Computed values

Within PET-MAD-S 1.6+D3(BJ) (machine-learned potential), In₃Ga₅Se₅S₃ (#156) (remark: without LO-TO splitting) is found to have a highest Γ-point phonon frequency of 322 cm⁻¹.
Sr₂Y₂AgAuSe₂Te₄ (#38) was studied in vdW-DF3-opt1, where its atomic volume equals 27.6 Å³ per atom.
KAlSe₂O₈ (#12) was studied in DFT (PBEsol), where its calculated energy band gap equals 3.37 eV.
Within DFT (PBEsol), VN2F4 (P-1) is found to have a largest local magnetic moment (spin contribution) of 1.100 μ_B.
V₃S₅Se (#156) was studied in HISS, where its net spin moment equals 0.33 Bohr magnetons per atom.
Within r2SCAN+D3(BJ)-ATM, RbKTeSe (#156) is found to have an atomic volume of 40.1 Å³ per atom.
ZrZn₂Ga (#123) was studied in PET-OMAD-S (machine-learned potential), where its E_form equals -0.45 eV/atom.
Within HISS, InAl₄P₄Sb (#160) (on the lattice of InAl4P4As) is found to have a calculated energy band gap of 0.97 eV.